1. non-crystalline In–Ga–Zn oxide with [In]:[Ga]:[Zn] = 1:1:2, O atom (bonded to 2 In, 1 Ga and 1 Zn; 2.92 Å from the defect) at an O vacancy (charge +2; the missing O was bonded to 1 In, 1 Ga and 1 Zn; nearest metals In at 2.2 Å, Ga at 2.3 Å, Zn at 2.4 Å, Zn at 3.2 Å and Zn at 3.3 Å): r2SCAN (remark: such values missed their lab check; a learned potential made the glass) ¹⁷O quadrupole coupling C_Q (eQV_zz/h) -3.03 MHz, η_Q 0.24
2. amorphous Ga-Zn mixed oxide with a molar Ga-to-Zn ratio of 2:1, O atom (bonded to 1 Ga and 2 Zn; 3.97 Å from the defect) at interstitial H (charge +1; as a hydroxyl; nearest metals Ga at 2.3 Å, Ga at 2.4 Å, Ga at 2.6 Å, Zn at 2.6 Å and Zn at 3.0 Å): r2SCAN (remark: such values missed their lab check; a learned potential made the glass) ¹⁷O quadrupole coupling C_Q (eQV_zz/h) 5.02 MHz, η_Q 0.20
3. amorphous Ga-Zn oxide (Ga:Zn = 5:1), O atom (neighbours Ga at 1.90 Å (which has 5 O), Ga at 1.95 Å (6 O), Zn at 1.97 Å (4 O); 2.69 Å from the defect) at interstitial H (charge -1; as H on metal; nearest metals Ga at 1.5 Å, Zn at 2.0 Å, Ga at 3.0 Å, Ga at 3.3 Å and Ga at 3.3 Å): HSE06 on r²SCAN geometries (remark: such values missed their lab check; a learned potential made the glass; usually not the lowest form at this charge; includes a lasting rearrangement of the glass) ¹⁷O quadrupole coupling C_Q (eQV_zz/h) 6.21 MHz, η_Q 0.29
4. amorphous In-Zn oxide (In:Zn = 5:1), O atom (bonded to 4 In at 2.13 to 2.44 Å), defect-free, quenched sample 7: HSE06 on r²SCAN geometries (remark: such values missed their lab check; a learned potential made the glass) ¹⁷O quadrupole coupling C_Q (eQV_zz/h) 2.27 MHz
5. a-InGaZnO4 model prepared by cooling at 3 K/ps, O atom (bonded to 3 In and 1 Zn; 3.99 Å from the defect) at an O vacancy with one H 2.4 Å away (charge -1; as H on metal; the missing O was bonded to 2 Ga and 1 Zn; the metals nearest to the vacant site are Zn at 1.4 Å, Ga at 1.4 Å, Ga at 2.0 Å, Zn at 3.4 Å and Zn at 3.7 Å): LAK on r²SCAN geometries (remark: such values missed their lab check; a learned potential made the glass; it may ionize in a larger cell; metals trap two of the electrons, and in HSE06 such forms are almost never as stable as charge +1) ¹⁷O quadrupole coupling C_Q (eQV_zz/h) 1.79 MHz
6. non-crystalline In–Ga–Zn oxide with [In]:[Ga]:[Zn] = 5:1:3, O atom (bonded to 2 In, 1 Ga and 1 Zn; 3.11 Å from the defect) at an O vacancy with one H 3.0 Å away (charge -1; as H on metal; the missing O was bonded to 1 Ga and 2 Zn; the metals nearest to the vacant site are Ga at 1.6 Å, Zn at 1.7 Å, Zn at 2.0 Å, Zn at 3.0 Å and Zn at 3.2 Å): HSE06 on r²SCAN geometries (remark: such values missed their lab check; a learned potential made the glass; it may ionize in a larger cell; metals trap two of the electrons, and in HSE06 such forms are almost never as stable as charge +1) ¹⁷O quadrupole coupling C_Q (eQV_zz/h) -1.70 MHz
7. amorphous In-Ga mixed oxide with a molar In-to-Ga ratio of 1:5, O atom (bonded to 3 Ga; 2.99 Å from the defect) at an O vacancy (charge +2; the missing O was bonded to 4 Ga; nearest metals Ga at 2.1 Å, Ga at 2.3 Å, Ga at 2.4 Å, Ga at 2.7 Å and Ga at 3.1 Å): r2SCAN (remark: such values missed their lab check; a learned potential made the glass; includes a lasting rearrangement of the glass) ¹⁷O quadrupole coupling C_Q (eQV_zz/h) 7.09 MHz, η_Q 0.18
8. amorphous Ga-Zn oxide (Ga:Zn = 1:1), O atom (bonded to 2 Ga and 1 Zn; 4.00 Å from the defect) at an O vacancy holding one H (charge +1; as H on metal; the missing O was bonded to 1 Ga and 3 Zn; nearest metals Zn at 2.0 Å, Zn at 2.0 Å, Ga at 2.1 Å, Zn at 2.1 Å and Ga at 3.2 Å): HSE06 on r²SCAN geometries (remark: such values missed their lab check; a learned potential made the glass) ¹⁷O quadrupole coupling C_Q (eQV_zz/h) 6.24 MHz
9. non-crystalline In–Ga–Zn oxide with [In]:[Ga]:[Zn] = 1:4:1, O atom (bonded to 2 Ga and 1 Zn at 1.87 to 2.00 Å), sample 4, generated by quenching, no defect introduced: r2SCAN (remark: such values missed their lab check; a learned potential made the glass) ¹⁷O quadrupole coupling C_Q (eQV_zz/h) 5.19 MHz, η_Q 0.34
10. a-In2O3, O atom (of a hydroxyl; neighbours In at 2.19 Å (which has 6 O), In at 2.32 Å (6 O), In at 2.43 Å (7 O); H at 0.976 Å; 0.98 Å from the defect) at interstitial H (charge +1; as a hydroxyl; nearest metals In at 2.4 Å, In at 2.7 Å, In at 2.7 Å, In at 2.8 Å and In at 2.8 Å): HSE06 on r²SCAN geometries (remark: such values missed their lab check; a learned potential made the glass) ¹⁷O quadrupole coupling C_Q (eQV_zz/h) -5.27 MHz, η_Q 0.69
11. amorphous Ga-Zn mixed oxide with a molar Ga-to-Zn ratio of 1:2, O atom (bonded to 1 Ga and 2 Zn; 2.88 Å from the defect) at interstitial H (charge -1; as a hydroxyl; nearest metals Ga at 2.4 Å, Ga at 2.6 Å, Zn at 2.6 Å, Zn at 2.8 Å and Zn at 3.0 Å): HSE06 on r²SCAN geometries (remark: such values missed their lab check; a learned potential made the glass; metals trap two of the electrons, and in HSE06 such forms are almost never as stable as charge +1) ¹⁷O quadrupole coupling C_Q (eQV_zz/h) 5.21 MHz
12. amorphous In-Ga mixed oxide with a molar In-to-Ga ratio of 1:2, O atom (bonded to 2 In and 1 Ga; to 2 In and 2 Ga without the defect; 3.47 Å from the defect) at interstitial H (charge +1; as a hydroxyl; nearest metals Ga at 2.4 Å, Ga at 2.5 Å, In at 2.6 Å, Ga at 2.9 Å and In at 3.3 Å): HSE06 on r²SCAN geometries (remark: such values missed their lab check; a learned potential made the glass; includes a lasting rearrangement of the glass) ¹⁷O quadrupole coupling C_Q (eQV_zz/h) 5.19 MHz
13. non-crystalline In–Ga–Zn oxide with [In]:[Ga]:[Zn] = 3:2:1, O atom (bonded to 2 In and 1 Ga at 1.85 to 2.10 Å), sample 4, generated by quenching, no defect introduced: HSE06 on r²SCAN geometries (remark: such values missed their lab check; a learned potential made the glass) ¹⁷O quadrupole coupling C_Q (eQV_zz/h) 6.13 MHz
14. non-crystalline In–Ga–Zn oxide with [In]:[Ga]:[Zn] = 3:1:1, O atom (bonded to 3 In and 1 Ga; 2.58 Å from the defect) at an O vacancy with one H 3.6 Å away (charge -1; as H on metal; the missing O was bonded to 3 In; the metals nearest to the vacant site are Ga at 1.7 Å, In at 1.7 Å, In at 2.3 Å, In at 3.1 Å and In at 3.1 Å): LAK on r²SCAN geometries (remark: such values missed their lab check; a learned potential made the glass; it may ionize in a larger cell; metals trap two of the electrons, and in HSE06 such forms are almost never as stable as charge +1) ¹⁷O quadrupole coupling C_Q (eQV_zz/h) 3.56 MHz
15. amorphous In-Ga mixed oxide with a molar In-to-Ga ratio of 2:1, O atom (bonded to 2 In and 1 Ga at 1.86 to 2.14 Å), sample 8, generated by quenching, no defect introduced: HSE06 on r²SCAN geometries (remark: such values missed their lab check; a learned potential made the glass) ¹⁷O quadrupole coupling C_Q (eQV_zz/h) 5.59 MHz
16. amorphous In-Zn mixed oxide with a molar In-to-Zn ratio of 2:1, O atom (bonded to 4 In; 3.53 Å from the defect) at an O vacancy (charge +2; the missing O was bonded to 3 In; nearest metals In at 2.0 Å, In at 2.0 Å, In at 2.2 Å, In at 3.4 Å and In at 3.4 Å): LAK on r²SCAN geometries (remark: such values missed their lab check; a learned potential made the glass; the sign means little, as η is near 1) ¹⁷O quadrupole coupling C_Q (eQV_zz/h) -1.86 MHz
17. amorphous In-Zn mixed oxide with a molar In-to-Zn ratio of 1:3, O atom (bonded to 2 In and 2 Zn; 3.24 Å from the defect) at an O vacancy holding two H (charge +2; as one H on metal and a hydroxyl; the missing O was bonded to 3 In and 1 Zn; nearest metals Zn at 1.7 Å, In at 2.0 Å, In at 2.6 Å, In at 3.0 Å and In at 3.6 Å): r2SCAN (remark: such values missed their lab check; a learned potential made the glass; the sign means little, as η is near 1) ¹⁷O quadrupole coupling C_Q (eQV_zz/h) -2.02 MHz, η_Q 0.93
18. non-crystalline In–Ga–Zn oxide with [In]:[Ga]:[Zn] = 4:1:1, O atom (bonded to 2 In, 1 Ga and 1 Zn; 3.52 Å from the defect) at an O vacancy (charge 0; the missing O was bonded to 2 In, 1 Ga and 1 Zn; nearest metals Zn at 1.7 Å, Ga at 2.0 Å, In at 2.4 Å, In at 2.6 Å and Ga at 3.2 Å): HSE06 on r²SCAN geometries (remark: such values missed their lab check; a learned potential made the glass) ¹⁷O quadrupole coupling C_Q (eQV_zz/h) -2.67 MHz
19. amorphous In-Ga-Zn oxide (In:Ga:Zn = 2:1:3), O atom (bonded to 1 In and 3 Zn; 3.05 Å from the defect) at an O vacancy (charge +2; the missing O was bonded to 2 In and 2 Zn; nearest metals Zn at 2.1 Å, In at 2.3 Å, In at 2.3 Å, Zn at 2.4 Å and Zn at 3.5 Å): HSE06 on r²SCAN geometries (remark: such values missed their lab check; a learned potential made the glass) ¹⁷O quadrupole coupling C_Q (eQV_zz/h) -2.49 MHz
20. a-Ga2O3, O atom (bonded to 3 Ga; 3.17 Å from the defect) at interstitial H (charge +1; as a hydroxyl; nearest metals Ga at 2.4 Å, Ga at 2.4 Å, Ga at 2.8 Å, Ga at 3.0 Å and Ga at 3.3 Å): HSE06 on r²SCAN geometries (remark: such values missed their lab check; a learned potential made the glass) ¹⁷O quadrupole coupling C_Q (eQV_zz/h) 4.49 MHz
21. amorphous In-Ga oxide (In:Ga = 1:1), O atom (bonded to 1 In and 2 Ga; 1.96 Å from the defect) at interstitial H (charge +1; as a hydroxyl; nearest metals In at 2.5 Å, In at 2.6 Å, In at 2.7 Å, Ga at 2.8 Å and Ga at 2.8 Å): r2SCAN (remark: such values missed their lab check; a learned potential made the glass; includes a lasting rearrangement of the glass) ¹⁷O quadrupole coupling C_Q (eQV_zz/h) 4.39 MHz, η_Q 0.52
22. amorphous In-Zn mixed oxide with a molar In-to-Zn ratio of 1:2, O atom (bonded to 2 In and 2 Zn; 3.34 Å from the defect) at an O vacancy (charge +2; the missing O was bonded to 2 In and 2 Zn; nearest metals Zn at 1.7 Å, In at 2.2 Å, In at 2.3 Å, Zn at 2.9 Å and Zn at 3.2 Å): HSE06 on r²SCAN geometries (remark: such values missed their lab check; a learned potential made the glass) ¹⁷O quadrupole coupling C_Q (eQV_zz/h) -1.75 MHz
23. amorphous In-Zn mixed oxide with a molar In-to-Zn ratio of 1:5, O atom (bonded to 4 Zn; 2.95 Å from the defect) at an O vacancy holding one H (charge +1; as H on metal; the missing O was bonded to 2 In and 2 Zn; nearest metals Zn at 1.9 Å, In at 2.2 Å, In at 2.4 Å, Zn at 2.7 Å and Zn at 3.6 Å): LAK on r²SCAN geometries (remark: such values missed their lab check; a learned potential made the glass) ¹⁷O quadrupole coupling C_Q (eQV_zz/h) -1.74 MHz
24. amorphous In-Ga mixed oxide with a molar In-to-Ga ratio of 3:1, O atom (bonded to 2 In and 1 Ga at 1.85 to 2.13 Å), sample 5, generated by quenching, no defect introduced: r2SCAN (remark: such values missed their lab check; a learned potential made the glass) ¹⁷O quadrupole coupling C_Q (eQV_zz/h) 4.04 MHz, η_Q 0.39